First-principles data

We ran r2SCAN+rVV10 on a neutral gallium vacancy defect (4-fold site) in Ga4ZnMgO8 (C2/m) (28-atom cell, from the pure elements) and found that its E_f is 9.6 eV.
When a neutral native scandium interstitial in Ga3RuSc3Ge2 (P31m) (54-atom cell, from the pure elements) is calculated with SevenNet-0 (machine-learned potential), the E_f is 1.3 eV.
We ran GGA-PBEsol on a neutral tellurium vacancy defect (site 2 of 2) in Ge3SSeTe (P1) (36-atom cell, from the pure elements) and found that its E_f is 1.8 eV.
We ran GGA-PBEsol on a neutral silicon vacancy defect (site 2 of 2) in TiHfSi2O8 (P3) (36-atom cell, from the pure elements) and found that its E_f is 13.4 eV.